amorphous InGaZnO4 quenched at 3 K/ps, O atom (bonded to 2 In and 1 Zn; 3.64 Å from the defect) at an O vacancy (charge +2; the missing O was bonded to 2 Ga and 1 Zn; nearest metals Ga at 1.9 Å, Ga at 2.0 Å, Zn at 2.7 Å, Zn at 2.8 Å and Zn at 3.2 Å); HSE06 on r2SCAN geometries (remark: such values missed their lab check; a learned potential made the glass); ¹⁷O quadrupole coupling C_Q (eQV_zz/h) 5.05 MHz
surface reaction SiO(ads) → O(ads) + Si(ads) on Al-terminated RuAl(100); harmonic transition-state theory on optB88-vdW//rev-vdW-DF2 (remark: the same calculation in rev-vdW-DF2 missed its lab check on barriers); log10 of the forward rate constant in s⁻¹ at 200 °C 3.4; log10 of the forward rate constant in s⁻¹ at 300 °C 5.0; log10 of the forward rate constant in s⁻¹ at 400 °C 6.2; log10 of the backward rate constant in site⁻¹ s⁻¹ at 300 °C and unit coverages 5.5; log10 γ at 300 °C, γ = reaction probability per gas-surface collision 0.0
OH-terminated amorphous HfO2 (6.7 OH nm⁻²), reaction HfCl4 → HfCl3* + Cl* at a full inhibitor layer of 3-hexyne (bound by hexyne + H* → C6H11*; 2.5 per nm²), slab cell with a surface area of 1.19 nm²; r2SCAN+rVV10 (remark: not checked against measurements; includes a rearrangement of the surface; one patch of a glass that a learned potential made); reaction energy to the adsorbed products, relative to the separated reactants -1.21 eV
the gas-phase ligand exchange SiHCl3 + AlCl3 → SiCl4 + AlHCl2; transition-state theory with Eckart tunneling on r2SCAN-D4//ωB97X-D3(BJ) (remark: not checked against measurements); log10 rate constant (cm3 molecule-1 s-1, 100 °C, high-P limit) -25.8; log10 rate constant (cm3 molecule-1 s-1, 200 °C, high-P limit) -23.5; log10 rate constant (cm3 molecule-1 s-1, 300 °C, high-P limit) -22.0; log10 rate constant (cm3 molecule-1 s-1, 400 °C, high-P limit) -20.9
the gas-phase dissociation SnMe3I → SnMe2I + CH3; ωB97M-V//ωB97X-D3(BJ) (remark: not checked against measurements); BDE(0 K) 2.90 eV
3C-SiC (F-43m), vanadium (V, which isn't a vacancy) on C's site; DFT (r2SCAN); nearest-neighbor V-C distance (charge state +3) 2.01 Å; V dopant offset from the lattice site at q = +3 1.52 Å; nearest-neighbor V-C distance (charge state +2) 2.03 Å; V dopant offset from the lattice site at q = +2 1.47 Å; nearest-neighbor V-C distance (charge state +1) 2.13 Å; V dopant offset from the lattice site at q = +1 1.31 Å
reaction CuO(cod)* → Cu(cod)* + O* on Cu(111), cod: 1,5-cyclooctadiene; harmonic transition-state theory on RPBE//rev-vdW-DF2 (remark: the saddle has no imaginary mode on a rigid slab); log10 of the forward rate constant in s⁻¹ at 200 °C 11.6; log10 of the forward rate constant in s⁻¹ at 300 °C 11.7; log10 of the forward rate constant in s⁻¹ at 400 °C 11.8; log10 of the backward rate constant in site⁻¹ s⁻¹ at 300 °C and unit coverages 12.3
OH-terminated amorphous SiO2 (4.1 OH nm⁻²), tricarbonyl(2,3-dimethylbutadiene)ruthenium adsorbed on a full inhibitor layer of butylphosphonic acid (bound by BuPO3H2 + OH* → PC4H10O3* + H2O; 3.4 per nm²), slab cell with a surface area of 1.45 nm²; transition-state theory on optB88-vdW//r2SCAN+rVV10 (remark: not checked against measurements; one patch of a glass that a learned potential made; the slab has a lower form; with estimated vibrations); base-10 logarithm of the rate constant for desorption of the intact molecule in s⁻¹ at 150 °C 9.2; base-10 logarithm of the rate constant for desorption of the intact molecule in s⁻¹ at 250 °C 11.0; base-10 logarithm of the rate constant for desorption of the intact molecule in s⁻¹ at 350 °C 12.1
bond-breaking step that turns adsorbed Al(CH3)ClI into adsorbed Al(CH3)I plus chlorine adatom on Al/Sc-terminated Al3Sc(111); optB88-vdW//rev-vdW-DF2 (remark: the same calculation in rev-vdW-DF2 missed its lab check); activation energy (E_a) relative to the adsorbed reactant state 0.30 eV; transition-state energy relative to the gas-phase reactant -1.80 eV
glassy MgSiO3, reaction Si-O + NH3 → Si-NH2 + H-O of one molecule with one Si-O bond, for one representative 1.63 Å Si–O bond, attacked Si coordinated by 4 O, leaving O by 2 Si, Si–O–Si angle 125°; PBE0-D3(BJ) on r2SCAN+rVV10 geometries (remark: a learned potential made the glass); computed supercell bandgap at the Γ point prior to insertion of the molecule 6.18 eV; computed cell bandgap at the Γ point with the molecule adjacent, prior to reaction 6.21 eV; computed transition-state band gap at Γ 6.25 eV; computed E_g (supercell, Γ, product state) 6.18 eV
Sr in place of Hf at the 180° domain wall on (100) in polar orthorhombic (Pca21) HfO2, with the tetragonal pattern kept and the polar layers in register, charge -2, defect at (0, 0, 0) of the non-polar parent's cell, one defect per 51 Å² of wall, wall moving with oxygen staying in its cation tetrahedron; LDA on r2SCAN+rVV10 geometries (remark: not checked against measurements; depends on the cell's width); activation energy for motion of an equal area of pristine domain wall 0.316 eV
the asymmetric 67° grain boundary (1 -2 0)/(-1 -4 2) in MnP-type RhSi; DFT (PBEsol) (remark: not checked against measurements); grain-boundary energy γ_GB 1.01 J m⁻²